{"formula": "MgSiF6", "sg": "P312", "case": "gap: G0W0", "xc": "the Bethe-Salpeter equation (on r²SCAN's bands, from G0W0's gap)", "computed photon energy of the first bright exciton (counted from G0W0's gap) [eV]": 11.88}
{"formula": "Li2TiSiO5 (lithium titanium silicate)", "sg": "P4/nmm", "case": "gap: G0W0", "xc": "the Bethe-Salpeter equation (on r²SCAN's bands, from G0W0's gap)", "computed photon energy of the first bright exciton (counted from G0W0's gap) [eV]": 5.57}